First-principles data

Crystal & Space group & System & Functional & Remark & Result \\
\hline
Ba2ZnSn & P21/m, No. 11 & - & r²SCAN & - & minimum distance between any two atoms 2.954 angstrom \\
(1 1 0)-oriented Fe5Pt4Pd surface & P4/mmm, No. 123 & film 7.6 angstroms in thickness & HSE03 & doubtful: it includes the strain energy of another functional's geometry & γ_surf 1.9 J m⁻² \\
MgBeSn2As4 & I-4 & (100) surface, 8.7 Å film & PBEsol & - & γ_surf 0.8 J m⁻² \\
ordered Sn0.25Ge0.25Si0.5O2 & P1, No. 1 & - & PBEsol & - & energy of mixing ΔE_mix (reference states: GeSiO4 and SnSiO4, both in space group Pc) -1.473 meV per atom \\
1T-NbTe2 & P-3m1, No. 164 & Ti replacing Nb, 1/9 substitution & OFR2 & - & density of states within about 0.4 eV of the Fermi energy 0.609 states/eV per atom \\
VRh2Pt & Ama2, No. 40 & - & PBEsol & - & density of states within about 0.4 eV of the Fermi energy 0.808 states/eV per atom \\
(11-20)-oriented delafossite ScAgO2 surface & - & film 6.4 angstroms in thickness & r²SCAN & - & calculated Eg^dir 2.735 eV \\
zinc-blende GaSb & F-43m, No. 216 & Ta replacing Ga, dopant: Ta, 3.7% & PBE0 & - & total spin magnetic moment of the cell 2 Bohr magnetons; highest spin magnetic moment among all atomic sites 1.195 Bohr magnetons \\
(11-20)-oriented BaNiCu2 surface & R-3m, No. 166 & film 6.2 angstroms in thickness & r²SCAN & - & density of states within about 0.2 eV of the Fermi energy 0.677 states/eV per atom \\
V2Pd9Bi & P4/mmm & neutral Pd vacancy (site 1 of 4), 24-atom cell & r²SCAN & - & mean outward displacement of first-shell atoms from the defect site -0.018 angstrom; maximum host-atom displacement Δr_max 0.039 angstrom \\
Sb2SeTe2 & P21/m & neutral Sb vacancy (next to 1 Se and 5 Te), 40-atom cell & LDA & - & calculated energy of the lowest unoccupied state relative to the highest occupied state 0.000 eV \\
Ti2MoC2Si & P3m1, No. 156 & Ga replacing Si (6-fold site), 1/8 substitution & r2SCAN+SOC & doubtful: the cells may differ in a second way, such as a distortion that only some of them made, so their differences needn't come from the stated change & substitution energy -0.1 eV \\